crystal & symmetry & case & theory & remark & result \\
\hline
Co16MoO37Te7 & P1 & - & r²SCAN+U+rVV10 & - & maximum magnetic moment on an individual atom 2.62 Bohr magnetons; magnetization 0.19 T; E(lowest non-FM order) − E(FM) -9 meV per magnetic atom \\
Ca3ErLiO5 & C2 & ion: Cu, by: interstitial, directions: 1 & a search for hops corrected in HSE06 (with a learned potential, which alone relaxed some or all structures) & here with no correction for the supercell's size & HSE06 diffusion barrier for interstitial copper along the most favourable path 2.76 eV \\